Simulation summary

B interstitial inside the layer of free-standing monolayer 2H-MoSe2
functional: rev-vdW-DF2
remark: not checked against measurements
binding energy of the free neutral atom to the sheet (positive if bound): 3.47 eV